Simulation summary

O-precovered Mo(110) (5.3 O per nm²) with adsorbed MoOCl3 (supercell area of 1.12 nm²) was studied in r2SCAN+rVV10//rev-vdW-DF2 (remark: the same calculation in rev-vdW-DF2 missed its lab check on clean surfaces; it may split as it lands; an adsorbed state may be short-lived), where its change in adsorption energy relative to the clean surface (positive = weaker binding) equals 1.04 eV.
Within RPBE//rev-vdW-DF2, H-precovered Ru(0001) (9.8 H per nm²) with adsorbed Ru(CO)4 (supercell area of 1.02 nm²) (remark: the same calculation in rev-vdW-DF2 missed its lab check on clean surfaces; it may split as it lands; an adsorbed state may be short-lived) is found to have a change in adsorption energy relative to the clean surface (positive = weaker binding) of 0.42 eV.
Within rev-vdW-DF2, Rh(CH2CHCH)(CO)2 adsorbed on Rh(111) precovered with 9.9 O per nm² (1.01 nm² cell) (remark: this method missed its lab check on clean surfaces; the layer rearranges into a higher form than its reference, and a lower one may exist; the search may have missed a lower arrangement of the layer; it binds differently on the clean surface) is found to have a change in adsorption energy relative to the clean surface (positive = weaker binding) of 2.51 eV.